First-principles data

Formula, Symmetry, Theory, Density [g/cm³], Energy above competing phases [meV/atom], Cohesive energy [eV/atom], States at Fermi level [per eV per atom]
Re1 Rh1 Ti2, Fm-3m, DFT (r2SCAN), 10.82, 27, 6.31, 0.26